First-principles data

KO₃Pd₂ (space group R-3m, #166), temp. 300 K by r²SCAN -> Λ_median of heat-carrying phonons 32 nm, median group velocity of heat-carrying phonons 2.8 km s⁻¹, median relaxation time of heat-carrying phonons 11 ps
MgNb₂O₄ (space group Pbcm, #57) by r²SCAN -> vibrational frequency with the highest IR intensity 455 1/cm, highest infrared intensity among the vibrational modes 931 km/mol, ΣI_IR 3453 km/mol, ω_LO,max 725 1/cm
B₃CsO₉Zn₄ (space group P2/c, #13) by r²SCAN -> vib. free energy (50 K) 87 meV/atom, vib. free energy (100 K) 85 meV/atom, vib. free energy (200 K) 74 meV/atom, vib. free energy (298 K) 56 meV/atom, vib. free energy (600 K) -31 meV/atom, vib. free energy (1000 K) -197 meV/atom
SrNiP2O7 (space group P21/c) by r2SCAN+U -> E above hull 3 meV/atom, theoretical density 3.85 g cm⁻³
As₂CaSr₂ (space group Ibam, #72) by r2SCAN and r2SCAN+rVV10 -> electronic dielectric constant 6.98, ε_ion 12.5, optical refractive index 2.64, birefringence Δn 0.139, electronic zero-frequency reflectivity R(0) 0.203, electronic polarizability 25.3 Å³ per formula unit
In₂Te₃ (space group I4₁md, #109) by r2SCAN+rVV10 -> distance between the nearest indium and tellurium atoms 2.75 Å
Cs₂S₃ (space group Cmc2₁, #36) by r²SCAN -> n_a 2.053, n (E ∥ b) 1.840, n_c 1.869
CdLiO₄P (space group Pna2₁, #33) by r²SCAN -> vibrational frequency with the highest IR intensity 1017 1/cm, highest infrared intensity among the vibrational modes 811 km/mol, ΣI_IR 4133 km/mol, ω_LO,max 1156 1/cm